{"compound": "Ag2HgGeSOTe2", "space_group": "P1", "method": "r2SCAN", "remark": "doubtful: it relaxed to a cell whose proportions differ from the given one's by over 8%", "theoretical minimum direct energy gap [eV]": 0.183}
{"compound": "Ga5N2P2As", "space_group": "Imm2", "system": "+2% uniaxial strain along [010]", "method": "evGW@r2SCAN", "theoretical minimum direct energy gap [eV]": 1.584}
{"compound": "C8H10N2", "space_group": "P21/c", "system": "at 6 GPa", "method": "HSE06+D3(BJ)", "theoretical minimum direct energy gap [eV]": 6.999, "hole effective mass (harmonic mean over directions) [m_0]": 1.231}
{"compound": "stibnite Sb2S3", "space_group": "No. 62", "system": "-1.5% biaxial strain in the (100) plane", "method": "PBEsol+D3(BJ)", "theoretical minimum direct energy gap [eV]": 1.320, "experiment": "unstrained Sb2S3 (Pnma): smallest direct gap 1.72 eV (single crystal, optical absorption)"}
{"compound": "triclinic YBrClI", "space_group": "No. 2", "system": "+1% uniaxial strain along [010]", "method": "HSE06+D3(BJ)", "theoretical minimum direct energy gap [eV]": 3.675, "hole effective mass (harmonic mean over directions) [m_0]": 3.583}
{"compound": "orthorhombic ordered Cd0.6Hg0.4S", "space_group": "No. 44", "method": "HSE06", "theoretical minimum direct energy gap [eV]": 1.292}
{"compound": "tetragonal Ca4Bi2O", "space_group": "No. 139", "system": "+1.5% uniaxial strain along [100]", "method": "HSE12", "theoretical minimum direct energy gap [eV]": 1.975}
{"compound": "orthorhombic HRhS2", "space_group": "No. 31", "system": "+1.6% biaxial strain in the (010) plane, other dimensions held", "method": "LDA", "theoretical minimum direct energy gap [eV]": 0.393}
{"compound": "trigonal NaLiZnTe2", "space_group": "No. 156", "method": "TPSSh", "theoretical minimum direct energy gap [eV]": 1.660}
{"compound": "monoclinic Sr3MoO6", "space_group": "No. 14", "system": "at 2 GPa", "method": "HSE06", "theoretical minimum direct energy gap [eV]": 3.916}
{"compound": "monoclinic ordered Sr0.5Ca0.5LaAgS3", "space_group": "No. 6", "method": "HSE06", "theoretical minimum direct energy gap [eV]": 2.220}
{"compound": "monoclinic C20H14S2", "space_group": "No. 14", "system": "at 3 GPa", "method": "DD-RSH-CAM", "theoretical minimum direct energy gap [eV]": 2.161}
{"compound": "C4H5NO4S", "space_group": "P-1", "system": "+2% biaxial strain in the (100) plane", "method": "r2SCAN+rVV10", "theoretical minimum direct energy gap [eV]": 3.994}
{"compound": "hexagonal KCuSe", "space_group": "No. 194", "method": "HSE06", "theoretical minimum direct energy gap [eV]": 1.375, "median energy of optical transitions [eV]": 5.448}
{"compound": "rhombohedral C3H12GaN", "space_group": "No. 160", "system": "at 6 GPa", "method": "r2SCAN+D4", "theoretical minimum direct energy gap [eV]": 6.071}
{"compound": "triclinic C9H5N", "space_group": "No. 2", "system": "-0.75% biaxial strain in the (001) plane", "method": "r2SCAN+D3(BJ)", "theoretical minimum direct energy gap [eV]": 3.147}
{"compound": "Al5PAs4", "space_group": "Imm2", "system": "on the lattice of Ga5PAs4", "method": "HSE03", "theoretical minimum direct energy gap [eV]": 1.933}
{"compound": "rhombohedral Pb2CdSnS4", "space_group": "No. 160", "system": "on the lattice of Pb2CdSnSe4", "method": "MS-B86bl", "theoretical minimum direct energy gap [eV]": 1.247}
{"compound": "monoclinic ordered BeZnTe0.5S1.5", "space_group": "No. 8", "method": "PBEsol", "theoretical minimum direct energy gap [eV]": 1.302}
{"compound": "trigonal Be3Cd3SeTe5", "space_group": "No. 156", "system": "on the lattice of Be3Zn3SeTe5", "method": "HSEsol", "theoretical minimum direct energy gap [eV]": 1.657, "hole effective mass (harmonic mean over directions) [m_0]": 0.404}
{"compound": "cubic HfSiO4", "space_group": "No. 216", "method": "GW (G₀W₀@HSE06)", "theoretical minimum direct energy gap [eV]": 7.611}
{"compound": "rhombohedral ZnS2C2Se6F6", "space_group": "No. 148", "system": "at 2 GPa", "method": "HSE06+D3(BJ)", "theoretical minimum direct energy gap [eV]": 0.830}
{"compound": "monoclinic C7H8N4S", "space_group": "No. 4", "system": "-1% biaxial strain in the (001) plane", "method": "r2SCAN+D3(BJ)", "theoretical minimum direct energy gap [eV]": 2.927}
{"compound": "uzonite (As4S5)", "method": "HSE06+D3", "theoretical minimum direct energy gap [eV]": 2.978}